DFT results

tetragonal actinium niobium oxide AcNb4O6 (space group P4/mmm) by DFT (r2SCAN) → compression modulus 218 GPa
hexagonal strontium rhodium antimonide SrRh6Sb4 (space group P-6m2) by DFT (r2SCAN) → formation energy -0.6 eV/atom
orthorhombic scandium telluride Sc3Te (space group Cmcm), (0 4 1)-oriented surface by DFT (r2SCAN) → work function 3.5 eV
cubic WAl intermetallic (space group Fd-3m) by DFT (r2SCAN) → compression modulus 217 GPa
monoclinic barium iridium silicide BaIr2Si2 (space group P21/c) by DFT (r2SCAN) → shear modulus G 49 GPa, Young's modulus E 131 GPa
SrYF5 (space group C2/c) by hybrid DFT (HSE06) → calculated electronic band gap 9.5 eV
triclinic barium gallium chromium sulfide Ba17GaCr12S36 (space group P1) by hybrid DFT (HSE06) → D_calc 4.44 g/cc, signed distance to the hull of all other phases (positive above) 70 meV atom⁻¹
tetragonal WNi6Al intermetallic (space group P4/mmm) by DFT (r2SCAN) → compression modulus 231 GPa
NbNiAs (space group Pnma) by DFT (r2SCAN) → shear modulus G 79 GPa, Young's modulus E 209 GPa
C15 HfCr2 by DFT (PBEsol) → magnetic moment per atom 0.0 μB/atom
monoclinic cadmium tantalum oxide Cd2Ta2O7 (space group C2/m), (0 1 0)-oriented surface by DFT (r2SCAN) → ionization potential (IP) 6.9 eV
hexagonal lithium iodide LiI (space group P63mc), (10-10)-oriented surface, atoms: as cut by band alignment in G0W0 (on r²SCAN's bands) → quasiparticle ionisation energy (IE) from G_0W_0 7.87 eV [experiment: LiI (Fm-3m): ionisation energy = 7.3 eV (photoemission threshold)]